DFT results

| formula | space group | system | method | result |
|---|---|---|---|---|
| Rb2Ba2SnSe | R-3m | temperature: 600 | PET-OMat, anharmonic (SCPH), on a structure that the potential relaxed and DFT didn't | minimum static SCPH frequency in the supercell at 600 K with a machine-learning interatomic potential 20 cm^-1; lowest static phonon frequency among unit-cell-doubling modes at 600 K from SCPH using a machine-learning interatomic potential 24 cm^-1; static frequency of the lowest Γ-point optical phonon at 600 K from SCPH with a machine-learned potential 40 cm^-1; static frequency of the lowest-lying zone-centre optic mode, provided it is polar, at 600 K by SCPH with a machine-learning interatomic potential 40 cm^-1; anharmonicity score σ^A with quantum zero-point fluctuations at 600 K from SCPH using an MLIP 0.44; SCPH atomic volume at 600 K using a machine learning interatomic potential 49.34 Å³/atom |
| Cs2KBi | P63/mmc | temperature: 600 | PET-OMat, anharmonic (SCPH), on a structure that the potential relaxed and DFT didn't | minimum static SCPH frequency in the supercell at 600 K with a machine-learning interatomic potential 12 cm^-1; lowest static phonon frequency among unit-cell-doubling modes at 600 K from SCPH using a machine-learning interatomic potential 12 cm^-1; static frequency of the lowest Γ-point optical phonon at 600 K from SCPH with a machine-learned potential 22 cm^-1; anharmonicity score σ^A with quantum zero-point fluctuations at 600 K from SCPH using an MLIP 0.50; SCPH atomic volume at 600 K using a machine learning interatomic potential 60.13 Å³/atom; vibrational free energy at 600 K from SCPH with a machine-learned potential -342.4 meV atom⁻¹ |
| TlHgAuTe2 | Pnma | temperature: 600 | PET-OMat, anharmonic (SCPH), on a structure that the potential relaxed and DFT didn't | minimum static SCPH frequency in the supercell at 600 K with a machine-learning interatomic potential -16 cm^-1; lowest static phonon frequency among unit-cell-doubling modes at 600 K from SCPH using a machine-learning interatomic potential -10 cm^-1; static frequency of the lowest Γ-point optical phonon at 600 K from SCPH with a machine-learned potential -11 cm^-1; static frequency of the lowest-lying zone-centre optic mode, provided it is polar, at 600 K by SCPH with a machine-learning interatomic potential -11 cm^-1; anharmonicity score σ^A with quantum zero-point fluctuations at 600 K from SCPH using an MLIP 0.65; SCPH atomic volume at 600 K using a machine learning interatomic potential 33.68 Å³/atom |